Computed values

r2SCAN meta-GGA run on SiC (P63mc), As on Si's site at the C core of the basal 30° Shockley partial, 4H polytype, Burgers vector 1/3⟨1-100⟩, line along ⟨11-20⟩, glide plane (0001), core structure: glide set, with its core atoms paired along the line, one defect per 12.3 Å of line (remark: not checked against measurements) finished: +1/0 charge-state transition energy at the dislocation core, referenced to the bulk valence band edge = 1.27 eV, 0/-1 charge-state transition energy at the dislocation core, referenced to the bulk valence band edge = 1.46 eV
r2SCAN meta-GGA run on GaAs (F4̄3m), V_Ga defect at the 30° Shockley partial with Ga core, Burgers vector 1/6⟨112⟩, line along ⟨110⟩, glide plane (111), core structure: glide set, with its core atoms paired along the line, one defect per 16.0 Å of line (remark: not checked against measurements) finished: ε(+1/-1) − E_VBM in the bulk = 0.19 eV, ε(-1/-2) − E_VBM in the bulk = 0.30 eV, ε(-2/-3) − E_VBM in the bulk = 0.53 eV